{"compound": "Sr3PbZr4Se12", "space_group": "Pm", "method": "r²SCAN", "remark": "doubtful: the cell and its end members may not have kept one structure", "energy of mixing from SrZrSe3 and PbZrSe3 in the Pnma structure [meV/atom]": 11.22}